Calculated properties

Calculations on a Ti<sub>3</sub>Ir<sub>2</sub>NiInAl<sub>2</sub>(010) slab (space group Amm2) (18.7-Å-thick slab) with r²SCAN+rVV10 yield a density of states within about 0.2 eV of the Fermi level of 0.574 states/eV per atom.